DFT results

- HgZn₂Se₃ (Imm2): PBEsol lowest optical phonon at the zone centre (negative if imaginary) 33.54 cm⁻¹
- Hf₂CoAuSn₂ (R3m): MACE-MPA-0 (machine-learned potential) lowest optical phonon at the zone centre (negative if imaginary) 74.51 cm⁻¹
- CuGaI4 (C2/m): PET-OMat-S+D3(BJ) (machine-learned potential) lowest optical phonon at the zone centre (negative if imaginary) 34.06 cm⁻¹
- HfTiN (Pmn2₁): MACE-MPA-0 (machine-learned potential) lowest optical phonon at the zone centre (negative if imaginary) 63.11 cm⁻¹
- MnFeCo2 (Imm2): MACE-MPA-0 (machine-learned potential) lowest optical phonon at the zone centre (negative if imaginary) 108.0 cm⁻¹
- TiNbRu4Al2 (R-3m): SevenNet-l3i5 (machine-learned potential) lowest optical phonon at the zone centre (negative if imaginary) 82.75 cm⁻¹
- Ta₂Nb₂C₃ (R3m): PBEsol lowest optical phonon at the zone centre (negative if imaginary) 76.80 cm⁻¹
- WMoC (P2₁/c): PET-MAD-S 1.6 (machine-learned potential) lowest optical phonon at the zone centre (negative if imaginary) 96.51 cm⁻¹
- AuSbTe₂ (R3m): PET-OMAD-S (machine-learned potential) lowest optical phonon at the zone centre (negative if imaginary) 77.27 cm⁻¹
- NbVN2 (P3m1): PBEsol lowest optical phonon at the zone centre (negative if imaginary) 116.1 cm⁻¹
- Sn₃S₂Se₄ (Cm): PET-OMat-S+D3(BJ) (machine-learned potential) lowest optical phonon at the zone centre (negative if imaginary) 57.29 cm⁻¹
- Ga₃PAsSb (P3m1): PET-MAD-S 1.6+D3(BJ) (machine-learned potential) lowest optical phonon at the zone centre (negative if imaginary) 52.12 cm⁻¹
- Ta2RuCo (P4/mmm): PET-OMat-S (machine-learned potential) (remark: not the ground state) lowest optical phonon at the zone centre (negative if imaginary) 62.36 cm⁻¹
- ordered Cd₀.₅Zn₀.₅Br₂ (C2/m): PBE+D3(BJ) lowest optical phonon at the zone centre (negative if imaginary) 52.37 cm⁻¹
- Mg₂CdHgTe₄ (Cm): PET-OMat-S (machine-learned potential) lowest optical phonon at the zone centre (negative if imaginary) 23.85 cm⁻¹
- ReSb₄ (P1̄): PBEsol lowest optical phonon at the zone centre (negative if imaginary) 50.45 cm⁻¹
- TiNiSi₄ (R3̄m): PET-OMat-S (machine-learned potential) lowest optical phonon at the zone centre (negative if imaginary) 158.5 cm⁻¹
- SnGeSeTe (R3m): PBEsol lowest optical phonon at the zone centre (negative if imaginary) 68.60 cm⁻¹
- TiNbC (P3m1): PBE lowest optical phonon at the zone centre (negative if imaginary) 178.2 cm⁻¹
- Al2AsSb (R3m): PBEsol lowest optical phonon at the zone centre (negative if imaginary) 56.36 cm⁻¹
- InTiF₄ (P4̄3m): SevenNet-l3i5 (machine-learned potential) lowest optical phonon at the zone centre (negative if imaginary) -29.01 cm⁻¹
- MgCdZnO₃ (P3m1): MACE-MPA-0 (machine-learned potential) lowest optical phonon at the zone centre (negative if imaginary) 98.74 cm⁻¹
- SnGeS4 (P2/m): PBE+D3(BJ) lowest optical phonon at the zone centre (negative if imaginary) 83.30 cm⁻¹
- Pd₂GaSb (Pmn2₁): MACE-MPA-0 (machine-learned potential) lowest optical phonon at the zone centre (negative if imaginary) 67.15 cm⁻¹